Within PBEsol, L12 GaFe3 (space group Pm-3m) (spins parallel) is found to have a net magnetic moment of 1.71 μB/atom.
CrO2 (space group R3m) was studied in HSE06+D3(BJ), where its calculated smallest direct gap equals 1.899 eV.
rhombohedral AlZnAg2Sc4 (space group R-3m) was studied in PET-OMat-S (machine-learned potential) (remark: without LO-TO splitting), where its highest zone-center phonon frequency equals 268 cm-1.
Within MGGAC, monoclinic Sc6AsP4Bi (space group C2/m) (on the lattice of Y6AsP4Bi) is found to have a density of states within about 0.4 eV of the Fermi level of 0.107 states/eV per atom.
Within r2SCAN, PtAuAg2 (space group R-3m) is found to have a density of states within about 0.2 eV of the Fermi level of 0.329 states/eV per atom and a mean Fermi velocity of 10.04 10⁵ m/s.
cubic Ni3Ta (space group Pm-3m) (on the lattice of TaRh3) was studied in PBEsol+DMFT, where its largest lasting moment of a d shell in the paramagnet equals 0.142 μB, its largest instantaneous moment of a d shell equals 1.067 μB and its mass enhancement of the quasiparticles equals 1.282.
Within PBEsol, tetragonal ordered TiVSi2As1.5P0.5 (space group I4mm) is found to have an elastic constant C33 of 324.9 GPa, an elastic constant C44 of 107.4 GPa, a Poisson's ratio (Hill average) of 0.195, a longitudinal speed of sound in a polycrystal of 7.540 km/s, a transverse speed of sound in a polycrystal of 4.641 km/s and an elastic Debye temperature of 626.7 K.
Within LDA (VWN), tetragonal Fe2UP2 (space group P4/nmm) (+1.5% biaxial strain in the (001) plane) is found to have a net magnetic moment of 0.00 μB/atom.
Within r2SCAN, Sn2C3Si3 (space group Amm2) is found to have a density of states within about 0.2 eV of the Fermi level of 0.316 states/eV per atom.
Within PET-OMat-S (machine-learned potential), tetragonal NiBa2P2 (space group I4/mmm) (remark: without LO-TO splitting) is found to have a highest zone-center phonon frequency of 444 cm-1.
cubic Cu7W (space group Fm-3m) was studied in r²SCAN+rVV10, where its volume equals 12.1 Å³/atom.
Within LDA, rhombohedral ordered PbS0.25Se0.5Te0.25 (space group R3m) (R3m order with 30% unlike pairs) is found to have a calculated band gap of 0.34 eV.